| Compound | Space group | Method | Static dielectric constant | expt. |
|---|---|---|---|---|
| beta-copper(II) orthovanadate | - | r2SCAN+U, with HSE06's ε∞ | 10 | - |
| Na₁₆In₄GeTe₁₂ | #197 | hybrid DFT (HSE06) | 14 | - |
| aluminum nitride | #220 | DFT (r2SCAN) | 12 | AlN (phase not stated): static permittivity 8.5 (ceramic, liquid-phase sintered) |
| Tm₂ZrO₅ | #12 | r2SCAN0 | 11 | - |
| Zn₂Ge₂AsP₃ | #5 | r2SCANh | 12 | - |
| Rb₃ReO₅ | #2 | r2SCAN0 | 7 | - |
| hafnium selenite | #147 | r2SCAN+rVV10 | 10 | - |
| NaAu₃Ga₄S₈ | #3 | r2SCANh | 9 | - |
| TiSi₂O₆ | #5 | DFT (r2SCAN) | 5 | - |
| ZnBe4(CN2)5 | P42/mmc | r2SCANh | 6 | - |
| Ca₂AlTaN₄ | #82 | hybrid DFT (HSE06) | 12 | - |
| α-vanadium pentoxide | #59 | r2SCAN+U | 16 | static permittivity 13.84 |
| witherite (barium carbonate) | #62 | hybrid DFT (HSE06) | 8 | static permittivity 8.53 (witherite, at 1 MHz) |
| Ga₄Al₂P₄S₃ | #44 | r2SCANh | 9 | - |
| Sc₄TaNb₃O₁₆ | #25 | DFT (PBEsol) | 74 | - |
| AuSi₂P₃ | #36 | HSEsol | 14 | - |
| KAgS | #63 | r2SCANh | 7 | - |
| niobium oxytrifluoride | #9 | DFT (r2SCAN) | 10 | - |
| Hf2ZrO6 | I41/amd | r2SCAN0 | 12 | - |
| GeSiB₂As₄O₁₃ | #4 | hybrid DFT (HSE06) | 4 | - |
| Ba₂InPaS₆ | #14 | DFT (r2SCAN) | 19 | - |
| KMgAsO₄ | #173 | DFT (r2SCAN) | 7 | - |
| BS | R-3 | DFT (r2SCAN) | 6 | - |
| MgBeSiO₄ | #62 | DFT (r2SCAN) | 8 | - |